First-principles data

a free-standing (100) film of 6 cation layers cut from non-polar orthorhombic (Pbcn) HfO2 (indexed on a 4.9 × 5.7 × 5.2 Å cell, at -3% biaxial strain, bare) was studied in one-shot HSE06 on r²SCAN+rVV10 orbitals and geometries (remark: not checked against measurements; the film left that phase as it relaxed, and what it became depends on the search), where its (E_slab − N·E_bulk)/(2A), with E_bulk at the same strain as the slab equals 1.607 J m⁻² and its E_rel (ref. bulk m-phase, P21/c, at zero strain) equals 581.8 meV per cation.